Calculated properties

Formula	System	Functional	Shortest cobalt–carboxyl oxygen bond length [Å]	d$_{max}$(Co–O_carboxyl) [Å]	min. Co–water bond length [Å]	Longest Co–water bond distance [Å]
aqueous [Co(C2O4)2(H2O)2]⁻	octahedral, singlet, ligand bound by 4 carboxyl O; ligand, in any protonation state: oxalate	B3LYP-D4/C-PCM with no outer waters	1.880	1.896	1.958	1.963